Calculated properties

| compound | space group | theory | result | measured |
|---|---|---|---|---|
| FeGaMoO6 | #187 | r2SCAN+U | density 4.41 g/cm³; energy above competing phases 109 meV/atom | - |
| In3N | #156 | r2SCAN meta-GGA | density 7.03 g/cm³; cohesive energy 3.04 eV/atom | - |
| BaVAg6 | P21/m | r2SCAN meta-GGA | density 8.19 g/cm³; energy above competing phases 67 meV/atom; cohesive energy 3.05 eV/atom; states at Fermi level 0.40 per eV per atom | - |
| Th3CdAs2 | Cmcm | r2SCAN+rVV10 | density 9.56 g/cm³; cohesive energy 5.46 eV/atom; states at Fermi level 0.78 per eV per atom | - |
| Zn2S3 | #4 | r2SCAN+rVV10 | density 3.74 g/cm³; energy above competing phases 32 meV/atom; cohesive energy 3.27 eV/atom | - |
| ZnSbCl7 | #2 | r2SCAN+rVV10 | density 3.22 g/cm³; energy above competing phases -1 meV/atom; cohesive energy 2.60 eV/atom | - |
| h-magnesia | #194 | r2SCAN+rVV10 | density 3.06 g/cm³; cohesive energy 5.28 eV/atom | MgO (Fm-3m): cohesive energy 1000 kJ/mol, or 5.182 eV per atom (enthalpy of atomization); MgO (periclase, Fm-3m): density 3.58 g/cm³ (298 K) |
| PtIn2Se5 | #164 | r2SCAN+rVV10 | density 7.29 g/cm³; energy above competing phases 26 meV/atom; cohesive energy 3.68 eV/atom; states at Fermi level 0.08 per eV per atom | - |
| Zr2Os3Zn | #194 | r2SCAN meta-GGA | density 13.66 g/cm³; energy above competing phases 115 meV/atom; cohesive energy 6.54 eV/atom; states at Fermi level 0.73 per eV per atom | - |
| ε-Fe5Al8 | - | r2SCAN meta-GGA | density 4.81 g/cm³; energy above competing phases 44 meV/atom; cohesive energy 4.21 eV/atom; states at Fermi level 0.39 per eV per atom | - |
| PaNiSn | #216 | r2SCAN meta-GGA | density 10.35 g/cm³; energy above competing phases 21 meV/atom; cohesive energy 5.23 eV/atom; states at Fermi level 0.64 per eV per atom | - |
| MoMn | #221 | r2SCAN meta-GGA | density 8.82 g/cm³; cohesive energy 4.20 eV/atom; states at Fermi level 1.087 per eV per atom | - |